Simulation summary

CdHg2ZnTe4 (Cm) was studied in SOGGA11-X, where its calculated Eg equals 2.2 eV.

TaRuPtCu (Pmmm) was studied in TM, where its near-Fermi-level density of states (DOS, window half-width ≈ 0.2 eV) equals 0.209 states/eV per atom and its average Fermi velocity equals 4.794 10⁵ m/s.

Within LDA, rhombohedral BiScSeTe2 (R-3m) is found to have an orientationally averaged effective hole mass (harmonic average) of 0.299 m_0.

orthorhombic Nb5Mo (Cmmm) (-2.4% uniaxial deformation along [010]) was studied in HSE06, where its volume per atom equals 17 Å^3/atom.

Within r2SCAN, tetragonal AlTiPt6 (P4/mmm) is found to have a formation energy of -0.9 eV per atom.

Within TM, Hf6ScInN2 (Amm2) is found to have a near-Fermi-level density of states (DOS, window half-width ≈ 0.4 eV) of 0.621 states/eV per atom.

rhombohedral K2RbErI6 (R3) was studied in r2SCAN0, where its largest single-site spin moment (m_max) equals 3.018 Bohr magnetons.

Within EAM (force field), trigonal Co3Ag2Cu3 (P3m1) is found to have a second-order elastic constant C44 of 31.01 GPa, a Voigt-Reuss-Hill Poisson ratio ν_VRH of 0.368, a longitudinal sound velocity vl (polycrystalline) of 4.377 km/s, a polycrystalline transverse sound velocity of 2.000 km/s and a Debye temperature (elastic) of 284.1 K.

Os4Al3Si (P4/mmm) was studied in r2SCAN, where its second-order elastic constant C33 equals 423.3 GPa, its second-order elastic constant C44 equals 147.9 GPa, its Voigt-Reuss-Hill Poisson ratio ν_VRH equals 0.280, its longitudinal sound velocity vl (polycrystalline) equals 5.764 km/s, its polycrystalline transverse sound velocity equals 3.185 km/s and its Debye temperature (elastic) equals 446.7 K.

orthorhombic Sc2NiZnSi2 (Pmm2) was studied in r2SCAN+rVV10, where its volume per atom equals 16 Å^3/atom.

Within PET-OMat-S (machine-learned potential), rhombohedral Sn5S2Se2Te (R3m) is found to have a formation energy of -0.4 eV per atom.

AcLuTe3 (Cmcm) was studied in MACE-MPA-0 (machine-learned potential), where its Voigt–Reuss–Hill shear modulus equals 20.99 GPa, its Young's modulus (Voigt–Reuss–Hill average) equals 54.24 GPa, its Voigt-Reuss-Hill Poisson ratio ν_VRH equals 0.292, its longitudinal sound velocity vl (polycrystalline) equals 3.079 km/s, its polycrystalline transverse sound velocity equals 1.668 km/s and its Debye temperature (elastic) equals 170.1 K.

monoclinic Ba4SbICl4 (Cm) (+1.5% uniaxial deformation along [010]) was studied in HSE06, where its calculated smallest direct gap equals 2.398 eV.

Heusler TaCo2Ga ((001)-plane biaxial strain: -3.6%) was studied in PBEsol, where its magnetic moment per atom equals 0.3 μ_B/atom.

rhombohedral Sr4N2HI (R-3m) was studied in r2SCAN, where its volume per atom equals 23 Å^3/atom.

Within r2SCAN, hexagonal Y2Ni2GeSi (P-6m2) (remark: doubtful: it relaxed to a cell whose proportions differ from the given one's by over 8%) is found to have a lowest optical phonon frequency at Γ (imaginary shown as negative) of 83.55 1/cm.